Calculated properties

Formula & Symmetry & Case & Theory & Remark & Result \\
\hline
germanium & Fd-3m, cubic & Ni on Ge's site at the 30° Shockley partial, Burgers vector 1/6⟨112⟩, line along ⟨110⟩, glide plane (111), core structure: glide set, with its core atoms paired along the line, one defect per 16.1 Å of line & HSE06 on r²SCAN geometries & the same calculation in r2SCAN missed its lab check in Si; an electronic state is unsure & binding energy to the dislocation (positive if they attract, Fermi level at mid-gap, charge -2 at the core and -1 in the bulk) 0.92 eV; binding energy to the dislocation (positive if they attract, charge 0) 0.92 eV; binding energy to the dislocation (positive if they attract, charge -1) 0.90 eV; binding energy to the dislocation (positive if they attract, charge -2) 0.94 eV \\
Si & Fd-3m & interstitial Co at the Frank partial of interstitial type, Burgers vector 1/3⟨111⟩, line along ⟨110⟩, fault plane (111), core structure: 5/7 ring, with every atom fourfold, one defect per 15.4 Å of line & dielectric-dependent r²SCAN hybrid on r²SCAN geometries & the same calculation in r2SCAN missed its lab check & binding energy to the dislocation (positive if they attract, Fermi level at mid-gap, charge 0 at the core and +1 in the bulk) 0.52 eV \\
silicon carbide & P63mc, hexagonal & Ti on Si's site at the C core of the basal 90° Shockley partial, 4H polytype, Burgers vector 1/3⟨1-100⟩, line along ⟨11-20⟩, glide plane (0001), core structure: glide set, with the single-period reconstruction, one defect per 12.3 Å of line & HSE06 on r²SCAN geometries & the same calculation in r2SCAN missed its lab check in Si & binding energy to the dislocation (positive if they attract, charge 0) 1.11 eV \\
molybdenum & Im-3m, cubic & Ga on Mo's site at the 1/2⟨111⟩ screw dislocation, Burgers vector b = 1/2⟨111⟩, ξ = ⟨111⟩, linear defect density of 1 per 8.1 Å & r²SCAN on PBEsol geometries & this method missed its lab check in other metals & binding energy to the dislocation (positive if they attract) 0.57 eV \\
gallium arsenide & F-43m, cubic & As on Ga's site at the As core of the 90° Shockley partial, Burgers vector 1/6⟨112⟩, line along ⟨110⟩, glide plane (111), core structure: glide set, with the double-period reconstruction, one defect per 16.0 Å of line & r²SCAN & this method missed its lab check in Si; includes the potential of a charged line, which depends on the cell & binding energy to the dislocation (positive if they attract, Fermi level 0.2 eV above the valence band) 0.72 eV; binding energy to the dislocation (positive if they attract, Fermi level 0.82 eV above the valence band) 2.03 eV \\
gallium nitride & P63mc, hexagonal & O on N's site at the threading screw (c-type) dislocation, b = [0001], line direction [0001], lowest-energy core found, one defect every 10.4 Å along the line & HSE06 on r²SCAN geometries & the same calculation in r2SCAN missed its lab check in Si & binding energy to the dislocation (positive if they attract, Fermi level 1.36 eV above the valence band) 1.22 eV; binding energy to the dislocation (positive if they attract, Fermi level 3.07 eV above the valence band) 2.47 eV \\
rhodium & Fm-3m, cubic & Ag on Rh's site at the 1/2⟨110⟩ 60° dislocation, slip vector 1/2⟨110⟩ on (111), line sense along ⟨110⟩, one defect per 8.0 Å of dislocation length & RPBE on PBEsol geometries & the same calculation in r2SCAN missed its lab check in other metals & binding energy to the dislocation (positive if they attract) 0.51 eV \\
aluminum nitride & P63mc, hexagonal & Al vacancy at the threading mixed (a+c) dislocation, slip vector 1/3⟨11-23⟩, slip plane (1-100), line sense [0001], minimum-energy core found, single defect in a cell 10.0 Å long along the line & dielectric-dependent r²SCAN hybrid on r²SCAN geometries & the same calculation in r2SCAN missed its lab check in Si; the core shifts or is rebuilt, so it depends on the defects' spacing; may not be converged with the cell's size & binding energy to the dislocation (positive if they attract, Fermi level at mid-gap, charge -1 at the core and -2 in the bulk) 5.85 eV \\